Calculated properties

We ran r²SCAN on HSE06 geometries on B on C's site next to Ge on Si's site in 4H-SiC (space group P63mc) (4H polytype, charge 0, spin 1/2, on the hexagonal site of Si and the quasi-cubic site of C, about C1 symmetry, nucleus: Si with 4 C at 1.88 to 1.89 Å, 4.81 Å from the atom with the most spin) (remark: rough, as it's sensitive to the k-mesh; the isotropic part lacks core polarization) and found that its isotropic ²⁹Si hyperfine parameter A_iso is 8.24 MHz and its anisotropic part b of the silicon-29 hyperfine interaction (where A∥ = a + 2b) is -2.57 MHz.